Computed values

Within r2SCAN+D3(BJ), Cd2Na2RbKTe4 (C222) is found to have a hole mass (harmonic mean over directions) of 0.433 m_e and a highest zone-centre vibration of the computed cell of 224.2 cm⁻¹.

Be4S3O (P-43m) was studied in r2SCAN0+SOC, where its computed band gap equals 4.50 eV.

Within vdW-DF3-opt2, SrIrRhB2 (I-4m2) is found to have a computed band gap of 0.00 eV.

Within HSE06, GaRu2YSi (I4mm) is found to have a density of states within about 0.2 eV of the Fermi level of 0.202 states/eV per atom.

SnCuZr (P6_3mc) was studied in PET-OMat-S (machine-learned potential), where its volume equals 19.0 Å³/atom.

Within PBEsol, Zn3Pt2Y (Imm2) is found to have a formation energy of -0.70 eV/atom.

AuS (C2/m) was studied in HSE06+D3, where its lattice constant a equals 8.411 Å, its lattice constant b equals 3.500 Å, its lattice constant c equals 6.306 Å, its density equals 8.406 g/cm³, its mean distance to the nearest neighbour equals 2.307 Å and its β of the conventional cell equals 102.9 °.

Within PBEsol, Mg4RhPd2Au (R-3m) (-1% uniaxial strain along [0001]) is found to have a density of states within about 0.2 eV of the Fermi level of 0.422 states/eV per atom, an energy relative to the unstrained cell of 0.857 meV/atom and a uniaxial stress, positive in tension of -1.783 GPa.

Within r2SCAN, CaLa2SnO (P4/mmm) is found to have a density of states within about 0.2 eV of the Fermi level of 0.829 states/eV per atom, a Drude plasma energy (mean over directions) of 3.830 eV, a Drude plasma energy (in the basal plane) of 3.818 eV, a Drude plasma energy (along c) of 3.854 eV, a resistivity times mean free path, ρλ (mean over directions) of 14.02 10⁻¹⁶ Ω m² and a resistivity times mean free path, ρλ (in the basal plane) of 13.79 10⁻¹⁶ Ω m².

Ag3Y6Al2In (Immm) was studied in r2SCAN, where its volume equals 24.5 Å³/atom.

Within PBEsol, AlCuAg (Ama2) (remark: without LO-TO splitting) is found to have a highest zone-center phonon frequency of 310 cm-1.

Within PBEsol, Na2GeN2 (I4/mmm) is found to have a volume of 16.2 Å³/atom.